monoclinic Li₅CuO₄ in C2/m, No. 12
functional: PBEsol
bulk modulus: 84 GPa